Simulation summary

compound & case & theory & remark & quadrupole coupling C_Q of ⁷¹Ga [MHz] \\
\hline
amorphous InGaZnO4 of low density (5.53 g/cm³) & Ga atom (bonded to 4 O; 3.58 Å from the defect) at an O vacancy holding one H (charge +1; as H on metal; the missing O was bonded to 1 Ga and 3 Zn; nearest metals Ga at 1.9 Å, Zn at 2.1 Å, Zn at 2.7 Å, Zn at 3.3 Å and Zn at 3.4 Å) & HSE06 on r²SCAN geometries & such values missed their lab check; a learned potential made the glass & 12.5 \\